HSE06 predicts that ordered Mg₀.₅Cd₀.₅Se₂C₂N₂ [P1̄] has a theoretical min. direct gap of 3.76 eV.

HSE06 gives RbScSe₄ [P4/nbm] a theoretical min. direct gap of 1.60 eV.

HSE06 gives Ba₂CaPbF₈ [P4/mmm] a theoretical min. direct gap of 6.54 eV and a theoretical E_gap with SO coupling of 5.63 eV.

HSE06 gives Sr₂H₃I [P3̄m1] a theoretical min. direct gap of 3.61 eV and a theoretical E_gap with SO coupling of 3.02 eV.

HSE06 predicts that NaTaSe₂ [P6₃/mmc] has a theoretical min. direct gap of 1.65 eV.

HSE06 gives NaAs₄O₆Br [P3̄1m] a theoretical min. direct gap of 4.46 eV.

HSE06 predicts that LaBeGeH [P3m1] has a theoretical min. direct gap of 1.37 eV, a crystallographic density Dx of 5.84 g cm⁻³ and a signed distance to the hull of all other phases (positive above) of -100 meV per atom.

HSE06 predicts that Ca₂NbN₃ [P1̄] has a theoretical min. direct gap of 2.41 eV.